- monoclinic hafnium dioxide, substitutional As on the Hf site (AsHf), net spin 1 μB at charge -4 and 0 μB at charge -5: DD-r²SCAN (remark: it has rearranged away from the named sites; one charge is never the lowest (negative U); the host also self-traps holes; such values missed their lab check) emission width at 0 K (hole capture at charge -5) 0.45 eV
- monoclinic zirconium oxide, substitutional W on the Zr site (WZr), net spin 2 μB at charge 0 and 3 μB at charge -1: DD-r²SCAN (remark: the host also self-traps holes; such values missed their lab check) emission width at 0 K (hole capture at charge -1) 0.49 eV
- beta-silicon nitride, Si self-interstitial (Si_i), net spin 1 μB at charge +1 and 0 μB at charge 0: r²SCAN (remark: the spin is unsure; such values missed their lab check) emission width at 0 K (electron capture at charge +1) 0.41 eV, emission width at 0 K (hole capture at charge 0) 0.50 eV
- 4H-silicon carbide [P6_3mc], substitutional Os on the Si site (OsSi), on the quasi-cubic site of Si, net spin 1 μB at charge +1 and 0 μB at charge 0, in a metastable form at charge 0: HSE (remark: such values missed their lab check) emission width at 0 K (electron capture at charge +1) 0.34 eV, emission width at 0 K (hole capture at charge 0) 0.34 eV
- zinc blende GeSi, interstitial Mn (Mn_i), an ordered alloy, net spin 4 μB at charge +1 and 3 μB at charge 0: HSE (remark: the spin is unsure; such values missed their lab check) emission width at 0 K (hole capture at charge 0) 0.08 eV
- gallium(III) nitride, vacancy–vacancy complex (VN–VGa), net spin 1 μB at charge +1 and 0 μB at charge 0: r²SCAN (remark: such values missed their lab check) emission width at 0 K (electron capture at charge +1) 0.39 eV, emission width at 0 K (hole capture at charge 0) 0.29 eV
- silicon, substitutional Rh impurity (RhSi), net spin 0 μB at charge +1 and 1 μB at charge 0: HSE (remark: such values missed their lab check) emission width at 0 K (electron capture at charge +1) 0.12 eV, emission width at 0 K (hole capture at charge 0) 0.12 eV
- sapphire (aluminium oxide), vacancy on the Al sublattice (VAl), net spin 3 μB at charge 0 and 2 μB at charge -1: DD-r²SCAN (remark: the spin is unsure; such values missed their lab check) emission width at 0 K (hole capture at charge -1) 0.74 eV